r2SCAN meta-GGA run on Zn₂Ag₅Ba (space group No. 71) finished: formation energy from the elements = -0.09 eV per atom
DFT (PBEsol) run on Pd₃RhTe₆ (space group No. 146), nickel-for-palladium substitution (NiPd) (site 2 of 3), 1 in 12 finished: cell length a = 7.061 Å, c-axis lattice parameter = 16.03 Å, ⟨d_NN⟩ (dopant site, 7-fold coordination) = 2.671 Å, ΔV_atom/V_atom = -0.849 %
vdW-DF-cx run on Ti12ZnGa3 (space group P4/mmm) finished: density of states N(E) averaged over approximately E_F ± 0.4 eV = 1.141 states/eV per atom
r²SCAN+SOC run on RhMg₂Sr(001) slab (space group No. 63), 16.0 Å film finished: vacuum work function = 3.32 eV
SOGGA run on WVGeSi₃ (space group No. 99) finished: density of states N(E) averaged over approximately E_F ± 0.4 eV = 0.315 states/eV per atom
DFT-LDA run on CoSi₄ (space group No. 152), germanium-for-silicon substitution (GeSi) (site 2 of 3), 1 in 24 finished: density of states N(E) averaged over approximately E_F ± 0.4 eV = 0.234 states/eV per atom
DFT (PBEsol) run on PbS (space group P21/m), (010) surface, 8.0 Å film finished: CBM depth below vacuum = 3.59 eV [experiment: PbS (Fm-3m): electron affinity 4.6 eV (300 K)]
PET-OMat-S (machine-learned potential) run on InVSc₂N (space group No. 123), neutral indium vacancy (Vac_In), 30-atom cell, from the pure elements finished: formation energy E_f = 2.52 eV
DFT-LDA run on CoNi3Cu2 (space group P4mm), (110) surface, 3.5 Å film finished: vacuum work function = 5.03 eV
DFT (PBEsol) run on Ag₃Ba₂Se₂S₂(100) slab (space group No. 139), 9.5 Å film finished: specific surface energy = 0.43 J/m²
r2SCAN meta-GGA run on Cd₂MgS₂Se(100) slab (space group No. 44), 4.1 Å film finished: specific surface energy = 0.42 J/m²
DFT-LDA run on ZnAg₂F₅ (space group No. 63) finished: mean atomic volume = 14.7 Å3/atom
r2SCAN meta-GGA run on Mo₂W₅Ta (space group No. 139), neutral tantalum vacancy (VTa), 32-atom cell, from the pure elements finished: formation energy E_f = 4.65 eV
MACE-MPA-0 (machine-learned potential) run on Y2AgGa9 (space group P4/mmm), neutral Ga vacancy (site 1 of 4), 24-atom cell, from the pure elements finished: formation energy E_f = 0.24 eV
SCAN+rVV10 run on PbKP(112̄0) slab (space group No. 186), 8.3 Å film (remark: doubtful: it includes the strain energy of another functional's geometry) finished: specific surface energy = 0.55 J/m²
HSE06 hybrid DFT run on WMoCuYO₈ (space group No. 1) finished: computed E_g = 1.93 eV